formula  space group  theory  remark  result
BaGa2Ge2O8  C2/c  r2SCAN meta-GGA  -  E_form -2.20 eV per atom
CoRuIr2O8  Cmmm  HSE06 hybrid DFT  -  largest magnitude of the magnetisation integrated over one Co-centred atomic sphere 2.44 μB; largest magnitude of the magnetisation integrated over one Ru-centred atomic sphere 1.07 μB; largest magnitude of the magnetisation integrated over one Ir-centred atomic sphere 0.72 μB
Fe7Ni5P4  P1  r2SCAN meta-GGA  -  shortest Ni–P bond length 2.18 angstrom; shortest Fe–P bond length 2.29 angstrom
Cs3Pm2AcTe6  C2/m  HSE06 hybrid DFT  4f levels left out  theoretical smallest valence-to-conduction band separation at the same k-point 2.54 eV; theoretical band-gap energy (incl. SOC) 1.81 eV; theoretical min. direct gap (incl. SOC) 2.40 eV